ZnRu$_{5}$Hf$_{4}$ in P4/mmm, no. 123, neutral Ru vacancy (V$_\text{Ru}$) (14-fold site), 40-atom supercell by DFT (r2SCAN) → density of states within about 0.4 eV of the Fermi level 0.425 states/eV per atom
In$_{2}$Cu$_{9}$Sc in C2/m, no. 12, neutral H interstitial (H$_\text{i}$), 36-atom supercell by HSE12s → density of states within about 0.4 eV of the Fermi level 0.362 states/eV per atom
CaTi3Bi4 in Fmmm, V substituting for Ti (site 2 of 2), 1 in 12 by DFT-PBEsol → density of states within about 0.4 eV of the Fermi level 0.526 states/eV per atom
AuRu$_{2}$Nb$_{2}$ in P4/mbm, no. 127, Cu substitutional on Au (Cu$_\text{Au}$), 1 out of 6 by r²SCAN+rVV10 → density of states within about 0.4 eV of the Fermi level 0.615 states/eV per atom
CuO in P4$_{2}$/mmc, no. 131 by v2-sregTM → density of states within about 0.4 eV of the Fermi level 0.572 states/eV per atom
Hg2Sb2O7 in Fd-3m by DFT-PBEsol → density of states within about 0.4 eV of the Fermi level 0.251 states/eV per atom
Rh$_{7}$Sc$_{4}$Ge$_{6}$ in Im-3m, no. 229 by DFT (r2SCAN) → density of states within about 0.4 eV of the Fermi level 0.409 states/eV per atom
Al$_{2}$Zn$_{2}$Y in Fmmm, no. 69 by hybrid DFT (HSE06) → density of states within about 0.4 eV of the Fermi level 0.221 states/eV per atom
Sn$_{3}$Ge$_{11}$ in R3m, no. 160, neutral Ge vacancy (V$_\text{Ge}$) (site 7 of 11), 42-atom supercell by rev-vdW-DF2 → density of states within about 0.4 eV of the Fermi level 0.191 states/eV per atom
Pt8Te in I4/mmm, neutral Pt vacancy (next to 10 Pt and 2 Te), 27-atom cell by r²SCAN+SOC → density of states within about 0.4 eV of the Fermi level 0.864 states/eV per atom
CuFe$_{2}$Sc$_{5}$ in Fmmm, no. 69, neutral Sc on the Cu site (Sc$_\text{Cu}$), 32-atom supercell by DFT-PBEsol → density of states within about 0.4 eV of the Fermi level 1.223 states/eV per atom, spin polarisation near the Fermi level -4.10 %, net spin moment of the cell 0.979 μB, largest spin moment on one atom 0.320 μB
Au$_{3}$AgPd$_{2}$Cr$_{2}$ in Fmmm, no. 69 by DFT (LDA) → density of states within about 0.4 eV of the Fermi level 0.675 states/eV per atom, spin polarisation near the Fermi level 77.40 %, largest spin moment on one atom 3.567 μB